cubic Li₃TlMg₄F₁₂ [Im3̄] / HSE06 / calculated smallest direct band-gap energy E_g,dir 6.95 eV / calculated fundamental gap including spin–orbit effects 6.44 eV / calculated direct band gap with SOC 6.53 eV
monoclinic Ti₂NiPdGe₂ [Pm] / HSE06 / calculated smallest direct band-gap energy E_g,dir 0.72 eV / calculated fundamental gap including spin–orbit effects 0.56 eV
cubic Cs₂PbZnCl₆ [Fm3̄m] / r2SCAN+rVV10 / calculated smallest direct band-gap energy E_g,dir 3.79 eV / calculated fundamental gap including spin–orbit effects 2.70 eV
monoclinic K₃LaTb₂Se₆ [C2/m] / r2SCAN+rVV10 (remark: 4f levels left out) / calculated smallest direct band-gap energy E_g,dir 2.72 eV
tetragonal LaAcPa₂O₈ [I4̄m2] / r²SCAN / calculated smallest direct band-gap energy E_g,dir 3.10 eV / calculated fundamental gap including spin–orbit effects 2.93 eV
ZrS2 [R-3m] / r2SCAN+rVV10 / calculated smallest direct band-gap energy E_g,dir 1.84 eV
monoclinic KHfO(AsO₄) [C2/c] / HSE06 / calculated smallest direct band-gap energy E_g,dir 4.95 eV / calculated fundamental gap including spin–orbit effects 4.94 eV / calculated direct band gap with SOC 4.94 eV
orthorhombic Ba₂As [Cmc2₁] / HSE06 / calculated smallest direct band-gap energy E_g,dir 0.58 eV